Calculated properties

1. LaHI$_{2}$ (space group R3m, rhombohedral): r2SCAN+D3(BJ) reciprocal of the direction-averaged inverse hole effective mass 2.088 m₀, Hill shear modulus 13.92 GPa, E$_{Hill}$ 34.53 GPa, elastic stiffness constant C$_{11}$ 69.72 GPa, elastic stiffness constant C$_{12}$ 16.06 GPa